Calculated properties

As measured, ZrN (fcc, Fm-3m) has a Young's modulus of 510 GPa. As measured, ZrN (rock salt, Fm-3m) has a shear modulus of 153 GPa (average shear modulus). When zirconium nitride (ZrN) [P63/mmc, hexagonal] is calculated with r2SCAN+rVV10, the shear modulus is 178 GPa and the Young's modulus is 436 GPa.
We ran AMSET without the carriers' screening of phonons (r2SCAN's bands fitted to HSE06's, with spin-orbit coupling) on alpha-germanium telluride [R3m, rhombohedral] (temperature: 900, bands: hse06, carriers: electrons, doping: 19) and found that its rate at which polar phonons scatter electrons in the pure crystal at 900 K is 50.4 per ps and its Seebeck coefficient with 10¹⁹ electrons per cm³ at 900 K by AMSET is -384 μV/K.
When Be2AsN3 [Imm2, orthorhombic] (temperature: 300, bands: hse06, carriers: holes, doping: 19) is calculated with AMSET (r2SCAN's bands fitted to HSE06's, with spin-orbit coupling), the rate at which polar phonons scatter holes in the pure crystal at 300 K is 6.7 per ps and the Seebeck coefficient with 10¹⁹ holes per cm³ at 300 K by AMSET is 411 μV/K.
When the (301) surface of thallium gallium telluride (TlGaTe2) [I4/mcm, tetragonal] is calculated with r²SCAN, the surface energy is 0.23 J/m².
When LiOH [P4/nmm] is calculated with HSE06, the calculated band gap is 6.15 eV.
We ran r²SCAN on Ti2ScLiO6 [Pmc21, orthorhombic] and found that its net moment is 0.00 μB per atom.
We ran r²SCAN on LaAg3Zn2 [P6/mmm] and found that its energy of formation is -0.23 eV per atom.
When Ni4Co(121) surface [I4/m, tetragonal] is calculated with r²SCAN, the surface energy is 2.16 J/m².
When Sn4Ag3KGe3Si3As12 [P1, triclinic] is calculated with r2SCAN+rVV10, the bulk modulus is 44 GPa.
We ran r²SCAN on Zr2HfO(011) surface [Pnna, orthorhombic] and found that its surface energy is 1.92 J/m².
When Fe2Rh3Al [P-3m1] is calculated with r²SCAN, the density is 9.28 g/cm³, the energy above competing phases is 12 meV/atom, the cohesive energy is 5.42 eV/atom and the states at Fermi level is 0.80 per eV per atom.
When antimony phosphide (SbP) [Cmc21, orthorhombic] is calculated with HSE06, on the structure from r2SCAN+D4, the electronic permittivity in HSE06 is 15.90.